With EAM (force field), we obtain for TiWNiAl5 (space group P2) (remark: doubtful: it relaxed to a cell whose proportions differ from the given one's by over 8%) a frequency of the lowest Γ-point optical mode (negative values denote imaginary frequencies) of 47.91 1/cm.
Calculations on Hf3ZrN2Te2 (space group P3m1) with GGA-PBEsol yield a frequency of the lowest Γ-point optical mode (negative values denote imaginary frequencies) of 65.31 1/cm.
With GGA-PBEsol, we obtain for Al3C3Sc (space group P6_3/mmc, No. 194) a frequency of the lowest Γ-point optical mode (negative values denote imaginary frequencies) of 69.55 1/cm.
With PET-OMAD-S+D3(BJ) (machine-learned potential), we obtain for Be2Cd3Se4Te (space group R3m, No. 160) a frequency of the lowest Γ-point optical mode (negative values denote imaginary frequencies) of 22.30 1/cm.
Calculations on GeMg2S4 (space group Fd-3m, No. 227) with GGA-PBEsol yield a frequency of the lowest Γ-point optical mode (negative values denote imaginary frequencies) of 98.68 1/cm.
Calculations on Mo2Rh3 (space group I4/mmm, No. 139) with PET-OMat-S (machine-learned potential) yield a frequency of the lowest Γ-point optical mode (negative values denote imaginary frequencies) of 33.94 1/cm.
Calculations on Cs4HfO4 (space group C2/m, No. 12) with MACE-MPA-0 (machine-learned potential) yield a frequency of the lowest Γ-point optical mode (negative values denote imaginary frequencies) of -188.1 1/cm.
With r²SCAN+D3(BJ), we obtain for C8H6Se2 (space group P21/c) a frequency of the lowest Γ-point optical mode (negative values denote imaginary frequencies) of 33.59 1/cm.
Calculations on EuNi4Sb2 (space group P4_2/mnm, No. 136) with GGA-PBEsol yield a frequency of the lowest Γ-point optical mode (negative values denote imaginary frequencies) of 63.02 1/cm.
With Stillinger-Weber (force field), we obtain for Cd2HgS2Se (space group P3m1, No. 156) a frequency of the lowest Γ-point optical mode (negative values denote imaginary frequencies) of 54.75 1/cm.
With GGA-PBEsol, we obtain for C2In2TaTi3 (space group P3m1, No. 156) a frequency of the lowest Γ-point optical mode (negative values denote imaginary frequencies) of 66.74 1/cm.
With MACE-MPA-0+D3(BJ) (machine-learned potential), we obtain for carbon disulfide (space group Pnma, No. 62) (remark: doubtful: it relaxed to a cell whose proportions differ from the given one's by over 8%) a frequency of the lowest Γ-point optical mode (negative values denote imaginary frequencies) of 39.68 1/cm.